{"compound": "CaPr2", "space_group": "I4/mmm", "system": "(103) surface", "method": "r²SCAN", "electron work function [eV]": 3.09}
{"compound": "HfVSi(112) surface", "space_group": "P4/nmm", "method": "r²SCAN", "electron work function [eV]": 3.97}
{"compound": "Ta₅Mn₃(104) surface", "space_group": "P4/mmm", "system": "non-spin-polarized", "method": "r²SCAN", "electron work function [eV]": 4.74}
{"compound": "RbPb₂Sn₂(112) surface", "space_group": "I4/mmm", "method": "r2SCAN+rVV10", "electron work function [eV]": 3.76}
{"compound": "Li₂HgBi(331) surface", "space_group": "Fm3̄m", "method": "r2SCAN+rVV10", "electron work function [eV]": 4.05}
{"compound": "MgHfIr₂(110) surface", "space_group": "Fm3̄m", "method": "r²SCAN", "electron work function [eV]": 4.44}
{"compound": "PtZnGe(101) surface", "space_group": "Pnma", "method": "r²SCAN", "electron work function [eV]": 4.48}
{"compound": "SrRh₂B₂(101) surface", "space_group": "Fddd", "method": "r²SCAN", "electron work function [eV]": 3.71}
{"compound": "La₂GeAs(111) surface", "space_group": "Cmcm", "method": "r²SCAN", "electron work function [eV]": 3.09}
{"compound": "Hf₃Al₂(102) surface", "space_group": "P4₂/mnm", "method": "r²SCAN", "electron work function [eV]": 3.88}
{"compound": "Ba3Ge2N2", "space_group": "P21/m", "system": "(101) surface", "method": "r2SCAN+rVV10", "electron work function [eV]": 2.35}
{"compound": "SrRhP", "space_group": "P213", "system": "(210) surface", "method": "r²SCAN", "electron work function [eV]": 3.19}
{"compound": "Ti₄Rh₃(105) surface", "space_group": "I4/mmm", "method": "r²SCAN", "electron work function [eV]": 3.85}
{"compound": "CaAg₁₀Zn₂(100) surface", "space_group": "Fmmm", "method": "r²SCAN", "electron work function [eV]": 4.04}
{"compound": "Hf₄O(010) surface", "space_group": "Cmce", "method": "r²SCAN", "electron work function [eV]": 3.73}
{"compound": "Sc₃SeS₂(103) surface", "space_group": "Immm", "method": "GGA-PBEsol", "electron work function [eV]": 3.05}
{"compound": "La₁₀Sn₄O₃(100) surface", "space_group": "I4/mmm", "method": "r²SCAN", "electron work function [eV]": 2.72}
{"compound": "YSc₂S₄(010) surface", "space_group": "Cmmm", "method": "r²SCAN", "electron work function [eV]": 3.68}
{"compound": "SrGaGe(101̄3) surface", "space_group": "P6₃/mmc", "method": "r²SCAN", "electron work function [eV]": 3.40}
{"compound": "AcIr2In2", "space_group": "I4/mmm", "system": "(112) surface", "method": "r2SCAN+rVV10", "electron work function [eV]": 3.96}
{"compound": "SrPd2Ga2", "space_group": "P4/nmm", "system": "(201) surface", "method": "r²SCAN", "electron work function [eV]": 3.41}
{"compound": "Ta2Co3Si", "space_group": "P63/mmc", "system": "(10-10) surface", "method": "r²SCAN", "electron work function [eV]": 4.96}
{"compound": "YMoN2", "space_group": "C2/m", "system": "(101) surface", "method": "r²SCAN", "electron work function [eV]": 2.30}
{"compound": "Fe₂CoB₂(111) surface", "space_group": "Cmmm", "method": "r²SCAN", "electron work function [eV]": 5.04}
{"compound": "La2MgSb4", "space_group": "P-4m2", "system": "(112) surface", "method": "r2SCAN+rVV10", "electron work function [eV]": 4.20}
{"compound": "Fe₄CoSi(102) surface", "space_group": "P4/mmm", "method": "r²SCAN", "electron work function [eV]": 4.41}
{"compound": "La4Co2Sn5", "space_group": "C2/m", "system": "(20-1) surface", "method": "r²SCAN", "electron work function [eV]": 2.65}
{"compound": "YbMg₂Bi₂(112̄1) surface", "space_group": "P3̄m1", "method": "r²SCAN", "electron work function [eV]": 4.07}
{"compound": "NiZnAl₄(111) surface", "space_group": "I4₁/amd", "system": "non-spin-polarized", "method": "r²SCAN", "electron work function [eV]": 4.44}
{"compound": "Ti₃GeO(130) surface", "space_group": "Cmcm", "method": "r²SCAN", "electron work function [eV]": 3.88}
{"compound": "LiSn₂Te₃(0001) surface", "space_group": "P3̄m1", "method": "r2SCAN+rVV10", "electron work function [eV]": 3.84}
{"compound": "Sc₅Si₆(111) surface", "space_group": "Cmmm", "method": "r²SCAN", "electron work function [eV]": 4.12}